Simulation summary

Within PBE0-D3(BJ), gaseous Os(CO)4 is found to have a magnitude of the dipole moment of 0.00 D.
Within ωB97M-V without VV10//ωB97X-D3(BJ), gaseous Fe(OAc)3 (name: tris(acetato)iron) is found to have a net dipole moment of 0.15 D.
gaseous CuGa2(C5H10O2)2(tBu)4 (C5H10O2 has SMILES CC(C)(C[O-])C[O-]) (from the crystal structure (P-1, Z = 3, primitive cell), disordered in reality, modelled as ordered) was studied in rev-vdW-DF2, where its permanent electric dipole moment (μ) equals 1.04 D, its mean distance between bonded copper and oxygen atoms equals 1.927 Å, its mean distance between bonded gallium and oxygen atoms equals 1.986 Å and its mean distance between bonded gallium and carbon atoms equals 2.006 Å.
gaseous Nb(N(CH3)2)4I was studied in ωB97X-D3(BJ), where its net dipole moment equals 5.27 D.